Calculated properties

- TaCo2B2 (space group I4/mmm): revTPSS density of states within about 0.2 eV of the Fermi level 0.544 states/eV per atom
- PbCu2O3 (space group Cmmm): MACE-MPA-0 (machine-learned potential) shear modulus (Hill average) 26.92 GPa, Young's modulus (Hill average) 72.75 GPa, Poisson's ratio (Hill average) 0.351, longitudinal speed of sound in a polycrystal 3.976 km/s, transverse speed of sound in a polycrystal 1.905 km/s, elastic Debye temperature 263.0 K
- 1T-PtSe2 (space group P-3m1), +0.5% uniaxial strain along [11-20]: LDA (remark: doubtful: it relaxed to a cell whose proportions differ from the given one's by over 8%; without LO-TO splitting) top optical phonon 220 cm-1
- CdSiPAs (space group I2_12_12_1): optB88-vdW calculated smallest direct gap 1.145 eV
- Zr3PtCu2Zn3 (space group P-62m): PET-OMat-S (machine-learned potential) (remark: doubtful: it relaxed to a cell whose proportions differ from the given one's by over 8%) volume 17 Å³/atom
- YZnPO (space group P4/nmm): PET-OMAD-S (machine-learned potential) volume 16 Å³/atom
- ordered Cs0.5Rb0.5PF4 (space group C2): r2SCAN elastic Debye temperature 153.7 K
- In2NAs (space group P3m1): HSE06 density of states within about 0.2 eV of the Fermi level 0.133 states/eV per atom
- rock-salt BaO (space group Fm-3m), +2.4% biaxial strain in the (001) plane: r2SCAN+D4 calculated smallest direct gap 2.197 eV; vs experiment: unstrained BaO (NaCl type, Fm-3m): smallest direct gap 3.98 eV (single crystal, 2 K, direct gap at X point)
- In3GaSe3S (space group R3m): rVV10 volume 29 Å³/atom
- MgCdZn3S5 (space group R3m), -1% uniaxial strain along [1-100]: r2SCAN lowest optical phonon at the zone centre (negative if imaginary) 35.50 cm⁻¹
- CoSi2 (space group I4/mcm): PET-OMat-S (machine-learned potential) lowest optical phonon at the zone centre (negative if imaginary) 180.2 cm⁻¹